Calculated properties

We ran r²SCAN on a ScRuIn(110) slab (space group I4mm) (d_slab = 11.8 Å) and found that its E_vac − E_F is 4.2 eV. When Hf2ZrIrN (space group Cmcm) is calculated with OFR2, the electronic density of states near the Fermi level (within about 0.4 eV) is 0.507 states/eV per atom. When LaSc2Rh9 (space group C2/m) is calculated with GGA-PBEsol, the cell volume per atom is 16 Å^3/atom. We ran HSE on a neutral Si vacancy (6-fold site) in HfGe3Si2N8 (space group R3m) (28-atom cell) (remark: doubtful: a hybrid seldom loses a moment, so this one has probably kept a false state from its start) and found that its calculated widest gap in the density of states around E_F is 1.527 eV, its calculated energy separation between the highest filled and lowest empty states is 0.695 eV, its total magnetic moment per cell is 0.000 Bohr magnetons and its largest single-site spin moment (m_max) is 0.431 Bohr magnetons. When a (001)-oriented slab of CoPt (~7 Å thick, outermost Pt replaced by Ni) is calculated with r2SCAN+SOC, the E_vac − E_F is 4.8 eV. When Co3PtNi3 (space group P63/m) is calculated with EAM (force field), the isotropic shear modulus μ (Hill approximation) is 67.02 GPa, the isotropic Young's modulus in the Voigt–Reuss–Hill (VRH) scheme is 180.2 GPa, the C11 is 284.5 GPa, the C12 is 164.8 GPa, the C13 is 126.5 GPa and the C33 is 327.1 GPa. We ran rev-vdW-DF2 on the point defect V_Pt⁰ in TiPtS4 (space group P-3m1) (24 atoms per supercell) and found that its mean outward relaxation of the nearest neighbours around the defect is -0.119 Å and its largest host-atom relaxation distance is 0.632 Å. We ran PBEsol+DMFT on MnCuFe8Pd4Ni2 (space group I4/mmm) and found that its largest paramagnetic-state d-shell local moment at long times is 2.473 Bohr magnetons and its maximum short-time (τ = 0) d-shell moment is 2.966 Bohr magnetons. When the point defect S_N (next to 1 In, 2 Sc and 3 Y) in Y3Sc3In2N8 (space group P2/m) (site fraction 1/16) is calculated with GGA-PBEsol, the ΔE_sub is 0.6 eV. When As substituting for Te (site 1 of 3) in Cd4Hg4S5Te3 (space group Pm) (1 in 6) is calculated with r²SCAN (remark: doubtful: the moment doesn't fit the electron count, so bands are partly filled on this k-mesh), the total magnetic moment per cell is 0.667 Bohr magnetons and the largest single-site spin moment (m_max) is 0.153 Bohr magnetons. In experiments on undoped Cu2ZnSiSe4 (wurtz-stannite, Pmn21), the band gap is 2.2 eV (indirect, E parallel to c, extrapolated to 0 K). We ran HSE on the point defect In_Si in wurtzstannite Cu2ZnSiSe4 (site fraction 1/4) and found that its calculated widest gap in the density of states around E_F is 1.543 eV and its calculated energy separation between the highest filled and lowest empty states is 0.000 eV. We ran SOGGA11 on CuRhAl3 (space group P3m1) and found that its cell volume per atom is 16 Å^3/atom. When a two-dimensional crystal of LaFAt2 (space group R3m) (2-layer slab) is calculated with HSE06+D3 (remark: doubtful: the result may have an error that comes from the set-up or the analysis), the VBM depth below vacuum is 6.3 eV. We ran MACE-MPA-0 (machine-learned potential) on Rb8K4As3P (space group Imm2) and found that its transverse acoustic velocity v_T in polycrystalline form is 1.617 km/s and its Debye temperature (elastic) is 155.8 K. We ran GGA-PBEsol on a CoPSe(001) slab (space group P213) (d_slab = 5.5 Å) and found that its surface formation energy is 0.6 J/m². When a WPt3(100) slab (space group Pmmn) (d_slab = 9.1 Å) is calculated with AM05, the electronic density of states near the Fermi level (within about 0.2 eV) is 0.780 states/eV per atom. When the point defect P_Bi (3-fold site) in laitakarite (Bi4Se3) (space group R-3m) (site fraction 1/16) is calculated with r2SCAN+rVV10, the ΔE_sub is 0.4 eV. When V4GaC3 (space group P63/mmc) is calculated with TM (remark: doubtful: it includes the strain energy of another functional's geometry), the E_form is -0.6 eV atom⁻¹. When a Sc3Pd2Cu(10-10) slab (space group P-3m1) (d_slab = 8.0 Å) is calculated with GGA-PBEsol, the E_vac − E_F is 3.4 eV. When the point defect Pd_Ni in CaNiN (space group P42/mmc) (12.5% Pd substitution) is calculated with r²SCAN, the unit cell dimension a is 3.569 Å, the lattice constant c is 6.992 Å, the mean distance between the dopant and its 2 nearest neighbours is 1.912 Å and the ΔV_atom/V_atom is 1.869 %. When Ag2MoBr6 (space group R-3) is calculated with LDA, the total magnetic moment per atom is 0.2 μ_B/atom. We ran r²SCAN on Y substituting for Sc in Sc2MoGa5 (space group I4mm) (1 in 8) and found that its ΔE_sub is 0.3 eV. We ran r²SCAN on a Mg2InBi(100) slab (space group Pmmn) (d_slab = 13.3 Å) (remark: doubtful: the cells may differ in a second way, such as a distortion that only some of them made, so their differences needn't come from the stated change) and found that its electronic density of states near the Fermi level (within about 0.2 eV) is 0.442 states/eV per atom. We ran HSE on the (001) surface of CsAuTe (space group Pmma) (14.5 Å film) and found that its surface formation energy is 0.1 J/m². When an Y2ZrRh3(10-10) slab (space group P-3m1) (d_slab = 8.2 Å) is calculated with MS-B86bl, the electronic density of states near the Fermi level (within about 0.2 eV) is 0.522 states/eV per atom. When the point defect S_N⁰ (site 2 of 3) in VS2N3Br2 (space group P-1) (32 atoms per supercell) is calculated with r²SCAN, the calculated widest gap in the density of states around E_F is 0.683 eV and the calculated energy separation between the highest filled and lowest empty states is 0.683 eV. We ran r²SCAN on the point defect V_Co⁰ in BaCoO2 (space group P3121) (36 atoms per supercell) and found that its mean outward relaxation of the nearest neighbours around the defect is 0.286 Å and its largest host-atom relaxation distance is 0.470 Å. We ran r²SCAN on an AgZnVO4(100) slab (space group I-4) (d_slab = 7.6 Å) and found that its electron affinity (EA) is 4.6 eV. When a La2AlSi(010) slab (space group Amm2) (d_slab = 9.0 Å) is calculated with PET-OMAD-S (machine-learned potential), the surface formation energy is 0.9 J/m². We ran HSE on BaB2VO6 (space group R-3) (remark: doubtful) and found that its calculated widest gap in the density of states around E_F is 2.746 eV. We ran r2SCAN+D3(BJ) on a sheet of Sb2S3 (space group P21/m) (3 layers) and found that its hole conductivity effective mass (directional harmonic mean) is 0.205 m0. When Ga substituting for Zn in PdCuZnAl (space group P4mm) (1 in 8) is calculated with MACE-MPA-0 (machine-learned potential), the ΔE_sub is 0.0 eV.